reconstructed β-Si₃N₄(0001) without any termination, one impact of a neutral 25 eV O atom, incidence: normal, impact parameters: 1.78 Å (N, 0.8 Å deep) and 0.46 Å (Si, 1.9 Å deep), slab temperature: 0 K, depth origin: topmost host atom, positive downward by r²SCAN molecular dynamics (remark: one trajectory, not a mean) => slab kinetic energy at 24.7 fs 10.69 eV, slab kinetic energy at 32.2 fs 8.99 eV, slab kinetic energy at 48.3 fs 5.43 eV, slab kinetic energy at 71.8 fs 7.16 eV, slab kinetic energy at 122.4 fs 8.85 eV, slab kinetic energy at 185.6 fs 7.83 eV
restructured form of amorphous SiO₂ with F, one impact of a neutral 50 eV Ar atom, vertical incidence, aimed 0.1 Å from the highest Si, line passing 0.89 Å from an F at z = +0.8 Å and 0.10 Å from an Si at z = −0.4 Å (z up from the top), slab 0 K, depth below the host's top atom, negative above by r²SCAN molecular dynamics (remark: one trajectory, not a mean; a learned potential made the glass) => slab kinetic energy at 280.9 fs 11.89 eV
p(2×2) buckled-dimer model of the bare Si₀.₅Ge₀.₅(100) surface, one impact of a neutral 5 eV H atom, θ = 0°, aim point 0.1 Å from the topmost Si, impact parameter 0.10 Å to an Si at depth 0.9 Å and 1.97 Å to an Ge at depth 3.1 Å, T = 0 K, depth positive below the host's top atom, negative above by r²SCAN molecular dynamics (remark: one trajectory, not a mean) => slab kinetic energy at 11 fs 0.50 eV, slab kinetic energy at 13 fs 0.44 eV, slab kinetic energy at 54.2 fs 0.15 eV
monolayer WSe₂, one impact of a neutral 25 eV Kr atom, impinging along the normal 0.1 Å from the topmost W atom, passing 1.84 Å and 1.87 Å from top-layer Se atoms, 0 K substrate, depth positive below the host's top atom, negative above by r²SCAN molecular dynamics (remark: one trajectory, not a mean) => slab kinetic energy at 78.8 fs 8.48 eV, slab kinetic energy at 114.7 fs 5.78 eV, slab kinetic energy at 141.5 fs 5.18 eV, slab kinetic energy at 164.7 fs 8.84 eV, slab kinetic energy at 186.3 fs 13.36 eV, slab kinetic energy at 228.3 fs 9.83 eV
monolayer of MoS2, one impact of a neutral 5 eV F atom, incident along the normal, aimed at a point 0.1 Å from the highest Mo atom, on a line that passes 1.77 Å from S at the top and 1.80 Å from S at the top, slab at 0 K, depths below the host's highest atom, negative above it by r²SCAN molecular dynamics (remark: one trajectory, not a mean) => slab kinetic energy at 1.2 fs 0.00 eV, slab kinetic energy at 9.6 fs 0.00 eV, slab kinetic energy at 18.1 fs 0.00 eV, slab kinetic energy at 27.3 fs 0.08 eV, slab kinetic energy at 48.3 fs 2.33 eV, slab kinetic energy at 81 fs 1.85 eV
(2×1) O overlayer of 0.5 ML coverage on Mo(110), O in threefold hollows, one impact of a neutral 15 eV Ar atom, impact along the surface normal, aimed at 0.1 Å from the centre of the broadest gap between the top-lying atoms, b = 1.57 Å relative to Mo 0.1 Å below the top and b = 1.60 Å relative to Mo 0.1 Å below the top, slab at 0 K, depths from the host's highest atom, sign negative above it by r²SCAN molecular dynamics (remark: one trajectory, not a mean) => slab kinetic energy at 57.1 fs 6.79 eV, slab kinetic energy at 78.1 fs 4.30 eV, slab kinetic energy at 96.1 fs 3.60 eV, slab kinetic energy at 111.1 fs 3.51 eV, slab kinetic energy at 126.1 fs 2.88 eV, slab kinetic energy at 141.1 fs 3.08 eV
(100)-oriented Si slab with a 2×1 reconstruction and every dimer atom singly terminated by Cl, one impact of a neutral 25 eV F atom, normal incidence, aimed 0.1 Å from the highest Si atom, on a line passing 0.75 Å from an Cl 1.9 Å above the top and 0.10 Å from an Si at the top, slab at 0 K, depths below the host's highest atom, negative above it by r²SCAN molecular dynamics (remark: one trajectory, not a mean) => slab kinetic energy at 22.5 fs 9.80 eV, slab kinetic energy at 27.7 fs 10.44 eV, slab kinetic energy at 59.8 fs 15.22 eV, slab kinetic energy at 138.5 fs 10.08 eV, slab kinetic energy at 276.7 fs 7.15 eV, slab kinetic energy at 363.2 fs 6.84 eV
GaN(0001) with 75% of a monolayer of Cl, counted per top Ga atom, one impact of a neutral 35 eV Ar atom, incidence 0° from the normal, target 0.1 Å from the outermost atom, Cl, straight path 0.13 Å from Cl elevated 2.1 Å above the top and 0.40 Å from Ga at the top, T_slab = 0 K, depth counted down from the host's highest atom, negative above by r²SCAN molecular dynamics (remark: one trajectory, not a mean) => slab kinetic energy at 51.2 fs 21.57 eV, slab kinetic energy at 70.5 fs 16.78 eV, slab kinetic energy at 91.2 fs 14.47 eV, slab kinetic energy at 110.8 fs 10.27 eV, slab kinetic energy at 130.5 fs 9.83 eV, slab kinetic energy at 171.7 fs 11.98 eV